Computed values

Compound & Space group & Functional & Spectral reflectance R(λ) at 450 nm [%] & Spectral reflectance R(λ) at 550 nm [%] & Spectral reflectance R(λ) at 633 nm [%] & Spectral reflectance R(λ) at 650 nm [%] \\
\hline
Y$_2$RuZn$_2$ & C2/m & DFT (r2SCAN) & 54 & 55 & 58 & 59 \\
CaCoSi$_3$ & I4mm & DFT (r2SCAN) & 51 & 51 & 54 & 55 \\
Ba$_2$RhCu & Amm2 & DFT (r2SCAN) & 49 & 47 & 46 & 46 \\
Nb2WSe6 & C2/m & r2SCAN+rVV10 & 35 & 41 & 40 & 39 \\
Hf$_2$Rh$_2$Au & P4/mbm & DFT (r2SCAN) & 45 & 46 & 49 & 49 \\
Sr$_2$Pd$_5$Zn$_4$ & Fmmm & DFT (r2SCAN) & 52 & 58 & 58 & 59 \\
Zr$_6$AlO & R$\bar{3}$ & DFT (r2SCAN) & 51 & 54 & 56 & 56 \\
CrSn$_2$ & Fddd & DFT (r2SCAN) & 62 & 61 & 63 & 63 \\
Hf$_2$NiPdCu$_2$Al$_2$ & P$\bar{4}$m2 & DFT (r2SCAN) & 37 & 41 & 51 & 53 \\
KRhHfS$_3$ & P2$_1$/m & DFT (r2SCAN) & 27 & 21 & 19 & 19 \\
SrLaY2Se4 & P2/m & r2SCAN+rVV10 & 5 & 27 & 45 & 48 \\
ordered Mg$_{2.5}$Zn$_{0.5}$Al & Cmcm & DFT (r2SCAN) & 89 & 89 & 89 & 89 \\
Ti$_2$Ta$_3$Ge$_3$ & P6$_3$/mcm & DFT (r2SCAN) & 48 & 55 & 50 & 50 \\
Ta$_5$Ni & C2/m & DFT (r2SCAN) & 58 & 63 & 66 & 66 \\
YNi$_3$As$_2$ & P$\bar{3}$m1 & DFT (r2SCAN) & 39 & 40 & 44 & 43 \\
Ca8Rh2Sn & C2/m & DFT (r2SCAN) & 42 & 49 & 53 & 53 \\